Simulation summary

formula; space group; system; functional; remark; result; experiment
NbWTe4; P-6m2; -2% biaxial strain in the (0001) plane; rev-vdW-DF2; -; "electronic density of states near the Fermi level (within about 0.2 eV) 0.656 states/eV per atom; strain energy Es 9.794 meV atom⁻¹; average in-plane normal stress (+ tensile, − compressive) -2.823 GPa"; -
Gd3ZnC; Pm-3m; -; DFT-PBE; -; "electronic density of states near the Fermi level (within about 0.2 eV) 0.723 states/eV per atom; electron spin polarization in an energy window around EF -23.97 %; maximum site-projected spin moment 6.908 μB"; -
rock-salt CdTe; Fm-3m; -; DFT-PBE; -; "electronic density of states near the Fermi level (within about 0.2 eV) 0.440 states/eV per atom; average electron speed at the Fermi level 5.396 10⁵ m/s; G_VRH 18.91 GPa; Young's modulus (Voigt–Reuss–Hill average) 50.12 GPa; elastic stiffness c11 83.28 GPa; elastic stiffness c12 29.97 GPa"; "CdTe (F-43m): shear modulus = 14 GPa (polycrystal, 298 K); CdTe (zincblende, F-43m): Young's modulus = 37 GPa"
TiWO4; Cmmm; -; revPBE; -; electronic density of states near the Fermi level (within about 0.2 eV) 0.625 states/eV per atom; -
Pd4GeSi; P-6m2; at 3 GPa; DFT-PBEsol; -; electronic density of states near the Fermi level (within about 0.2 eV) 0.500 states/eV per atom; -
antiperovskite Sc3BIn; Pm-3m; -; revTPSS; -; electronic density of states near the Fermi level (within about 0.2 eV) 0.932 states/eV per atom; -
δ′-NbN; P63/mmc; +2% uniaxial strain along [0001]; DFT-r2SCAN; -; "electronic density of states near the Fermi level (within about 0.2 eV) 0.178 states/eV per atom; average electron speed at the Fermi level 3.957 10⁵ m/s; strain energy Es 7.438 meV atom⁻¹; σ_uniaxial (tensile > 0) 11.27 GPa"; -
ScTiO3; R-3c; -; DFT (LDA); -; "electronic density of states near the Fermi level (within about 0.2 eV) 0.599 states/eV per atom; electron spin polarization in an energy window around EF 36.58 %; maximum site-projected spin moment 0.404 μB"; -
TiTaNbSi3; I4mm; -; DFT-PBE; -; electronic density of states near the Fermi level (within about 0.2 eV) 0.643 states/eV per atom; -
Ti2VTa2C5; R-3m; -; SCAN; -; electronic density of states near the Fermi level (within about 0.2 eV) 0.322 states/eV per atom; -
TiWRu2; P4/mmm; +3% biaxial strain in the (001) plane; PW91; -; "electronic density of states near the Fermi level (within about 0.2 eV) 0.859 states/eV per atom; average electron speed at the Fermi level 3.457 10⁵ m/s"; -
HfZrSe4; Cmmm; on the lattice of HfTiSe4; DFT (LDA); -; electronic density of states near the Fermi level (within about 0.2 eV) 0.124 states/eV per atom; -
AuBiS2; P3m1; on the lattice of AuBiSe2; DFT-PBEsol; -; "electronic density of states near the Fermi level (within about 0.2 eV) 0.241 states/eV per atom; average electron speed at the Fermi level 3.976 10⁵ m/s"; -
gallium telluride; P63/mmc; on the lattice of GaSe; r2SCAN+D4; -; electronic density of states near the Fermi level (within about 0.2 eV) 0.024 states/eV per atom; -
Sr2NbSnO6; P4/mmm; -; DFT-r2SCAN; -; electronic density of states near the Fermi level (within about 0.2 eV) 0.288 states/eV per atom; -
SrPtSb; P-6m2; on the lattice of BaPtSb; DFT-PBE; doubtful: the k-mesh, or the interpolation on it, may be too coarse; "electronic density of states near the Fermi level (within about 0.2 eV) 0.558 states/eV per atom; average electron speed at the Fermi level 5.490 10⁵ m/s"; -
In2PSb; R-3m; on the lattice of In2AsSb; revPBE+D3(BJ); -; "electronic density of states near the Fermi level (within about 0.2 eV) 0.545 states/eV per atom; average electron speed at the Fermi level 7.243 10⁵ m/s"; -
bct tin; I4/mmm; -; WC; -; "electronic density of states near the Fermi level (within about 0.2 eV) 0.538 states/eV per atom; average electron speed at the Fermi level 15.14 10⁵ m/s"; -
Pt2GaBi; Pmmn; -1% biaxial strain in the (001) plane; DFT-PBE; -; electronic density of states near the Fermi level (within about 0.2 eV) 0.390 states/eV per atom; -
K2Mg3Ga3; R3m; +3.38% shear strain between [11-20] and [1-100]; DFT-r2SCAN; -; electronic density of states near the Fermi level (within about 0.2 eV) 0.279 states/eV per atom; -
Os4Cd3Si3; C2/m; -; DFT-PBEsol; doubtful: the average over energy may be far from the value at the Fermi level itself, and can even change the other way; electronic density of states near the Fermi level (within about 0.2 eV) 0.720 states/eV per atom; -
TaTi3Si3Ge; Pmm2; -1.2% biaxial strain in the (001) plane; DFT-PBEsol; -; "electronic density of states near the Fermi level (within about 0.2 eV) 0.581 states/eV per atom; strain energy Es 2.178 meV atom⁻¹; average in-plane normal stress (+ tensile, − compressive) -1.941 GPa"; -
InSn; P3m1; -; DFT (LDA); -; "electronic density of states near the Fermi level (within about 0.2 eV) 0.476 states/eV per atom; average electron speed at the Fermi level 10.02 10⁵ m/s"; -
Sn2CGe; P3m1; +1% uniaxial strain along [0001]; DFT-PBE; -; "electronic density of states near the Fermi level (within about 0.2 eV) 0.247 states/eV per atom; average electron speed at the Fermi level 3.906 10⁵ m/s; strain energy Es 1.009 meV atom⁻¹; σ_uniaxial (tensile > 0) 1.321 GPa"; -